Simulation summary

[HSE06 with spin-orbit coupling where it matters, at 300 K] orthorhombic AlZnAsSe (Pmn21): m*_DOS,h (HSE06) = 0.64 m₀
[HSE06 with spin-orbit coupling where it matters, at 300 K] Ag3HgVO4 (P1), carriers: holes: m*_DOS,h (HSE06) = 0.97 m₀
[HSE06 hybrid DFT] rhombohedral tin telluride (R3m): m*_DOS,h (HSE06) = 0.18 m₀, HSE06 hole complexity factor = 4.2, minimum effective mass of holes over all directions at the HSE06 level = 0.05 m₀, largest eigenvalue of the HSE06 hole effective mass tensor = 0.09 m₀, smallest HSE06 direct gap between the top two valence bands near the band edge = 1.70 eV, assured p-type complexity factor at the HSE06 level = 3.9
[HSE06 with spin-orbit coupling where it matters, at 300 K] orthorhombic Si16BC14N (Pmm2), carriers: holes: m*_DOS,h (HSE06) = 2.30 m₀
[HSE06 with spin-orbit coupling where it matters, at 300 K] GeS2 (P42/nmc), carriers: holes: m*_DOS,h (HSE06) = 8.74 m₀
[HSE06 with spin-orbit coupling where it matters, at 300 K] trigonal platinum(IV) sulfate (P-3): m*_DOS,h (HSE06) = 6.82 m₀
[HSE06 with spin-orbit coupling where it matters, at 300 K] orthorhombic In2PbO4 (Pnma), carriers: holes: m*_DOS,h (HSE06) = 2.57 m₀
[HSE06 with spin-orbit coupling where it matters, at 300 K] Hg3V2O6 (P-1), carriers: holes: m*_DOS,h (HSE06) = 3.06 m₀